Calculated properties

Calculations on tetragonal Cs₂MnInF₆ (cesium manganese indium fluoride) (P4₂/mmc, #131) with r²SCAN yield a density of 4.93 g/cm³, an energy above competing phases of 57 meV/atom and a cohesive energy of 4.05 eV/atom.
Calculations on orthorhombic Ti₃RuGa₂Ge₃ (titanium ruthenium gallium germanide) (Pnma, #62) with r²SCAN yield a volume of 16 Å³/atom.
With r²SCAN, we obtain for tetragonal BaYCu₂O₅ (barium yttrium copper oxide) (P4/mmm, #123) a largest atomic moment of 0.64 μB, a magnetisation of 0.00 T, a size of the spin polarisation at Fermi level of 0.00 % and a lead of parallel spins over the best other order of -51 meV per magnetic atom.
Experimentally, Ni2SiO4 (Fd-3m) has a shear modulus of 106 GPa (spinel, single crystal, 298 K). With r²SCAN+U, we obtain for Ni₂SiO₄ spinel a shear modulus of 110 GPa and a Young's modulus of 283 GPa.
With r²SCAN, we obtain for cubic B1 Mn3 Si1 (Pm3̄m, #221) a bulk modulus of 78 GPa.
With r²SCAN, we obtain for monoclinic Cr1 Na1 P2 S6 (P2₁/c, #14) a density of 2.38 g/cm³, an energy above competing phases of 12 meV/atom and a cohesive energy of 3.63 eV/atom.
Calculations on a (001)-oriented surface of orthorhombic Na₂IrO₄ (sodium iridium oxide) (Pbca, #61) with r²SCAN yield a work function of 4.0 eV.
In experiments on NiB12 (phase not stated), the density is 3.107 g/cm³ (X-ray). With r²SCAN, we obtain for rhombohedral NiB₁₂ (nickel boride) (R3̄m, #166) a density of 3.37 g/cm³ and a cohesive energy of 5.97 eV/atom.
Calculations on PtTiS2 (P3m1) with r²SCAN yield a formation energy of -0.8 eV/atom.
With r²SCAN, we obtain for orthorhombic Ge1 O6 Y2 Zn1 (Fddd, #70) a formation energy of -2.8 eV/atom.
With r²SCAN, we obtain for triclinic ScMg₃W₆Si₈ (scandium magnesium tungsten silicide) (P1, #1) a computed band gap of 0.0 eV.
With r²SCAN+rVV10, we obtain for tetragonal Bi1 Co2 F2 Mo1 N1 O4 (I4mm, #107) a net magnetic moment of 0.0 μB/atom.
Calculations on a (101̄2)-oriented surface of hexagonal ordered HfTe₀.₅Se₀.₅ (P6̄m2, #187) with r²SCAN yield a surface energy of 1.2 J/m2.
Calculations on monoclinic Zn₃ZrS₅ (zinc zirconium sulfide) (C2/m, #12) with r²SCAN+rVV10 yield a formation energy of -1.1 eV/atom.
With r²SCAN, we obtain for Ag2PdAl (P21) a volume of 16 Å³/atom.
Calculations on a (111)-oriented surface of G-phase MnAl₁₂ with r²SCAN yield a surface energy of 1.2 J/m2.
With r²SCAN+rVV10, we obtain for V2AlAs3 (P3) a formation energy of -0.5 eV/atom.
With r²SCAN, we obtain for trigonal V₂Si₃C₃H₂S₄ (P3m1, #156) (remark: the magnetic order is undecided) a largest atomic moment of 0.74 μB, a magnetisation of 0.00 T, a size of the spin polarisation at Fermi level of 2 % and a lead of parallel spins over the best other order of -1 meV per magnetic atom.
Calculations on tetragonal Pt₄Ge (platinum germanide) (P4/mbm, #127) with r²SCAN yield a computed band gap of 0.0 eV.
Calculations on monoclinic Fe₂Rh₃Si (iron rhodium silicide) (C2/m, #12) with r²SCAN+DMFT at 600 K with a fixed double counting yield a magnetic ions' share of the states at the poorer edge of the gap by DMFT, taken as 0 if there is no gap or a wide band sets it of 0.00 % and a mean lasting moment of the Fe atoms by DMFT of 2.68 μB.
With r²SCAN, we obtain for Zr3BN5 (P-6) a volume of 13 Å³/atom.
With r²SCAN, we obtain for monoclinic Al₂WO₆ (aluminum tungsten oxide) (P2₁/c, #14) (spin polarisation off) a density of 6.05 g/cm³ and a cohesive energy of 6.39 eV/atom.
Calculations on BaV6O16 (P-1) with r²SCAN+U yield a volume of 15 Å³/atom.
Calculations on monoclinic Ti₆IrCu intermetallic (P2₁/m, #11) with r²SCAN (remark: the magnetic order is undecided) yield a largest atomic moment of 0.48 μB, a magnetisation of 0.00 T, a size of the spin polarisation at Fermi level of 0.00 % and a lead of parallel spins over the best other order of -3 meV per magnetic atom.